{"compound": "AlB2-type CaSi2", "method": "r²SCAN", "Si 3p electron count per atom (filled states)": 3.3, "E_F-referenced center of mass of the occupied Si 3p partial DOS [eV]": -4.12}
{"compound": "YPt2Au", "space_group": "I4/mmm", "method": "r²SCAN", "Y 4d electron count per atom (filled states)": 2.2, "E_F-referenced center of mass of the occupied Y 4d partial DOS [eV]": -3.30, "Pt 5d electron count per atom (filled states)": 9.1, "E_F-referenced center of mass of the occupied Pt 5d partial DOS [eV]": -2.77, "Au 5d electron count per atom (filled states)": 9.6, "E_F-referenced center of mass of the occupied Au 5d partial DOS [eV]": -4.73}
{"compound": "SrSnS2", "space_group": "P4/mmm, #123", "method": "r2SCAN+rVV10", "Sn 5s electron count per atom (filled states)": 1.9, "mean energy of the filled tin 5s states measured from the valence band edge [eV]": -6.45, "Sn 5p electron count per atom (filled states)": 1.7, "S 3p electron count per atom (filled states)": 5.0, "mean energy of the filled sulfur 3p states measured from the valence band edge [eV]": -3.45}
{"compound": "BaCu4Ga2", "space_group": "I4/mcm", "method": "r²SCAN", "Ga 4p electron count per atom (filled states)": 2.9, "E_F-referenced center of mass of the occupied Ga 4p partial DOS [eV]": -2.68}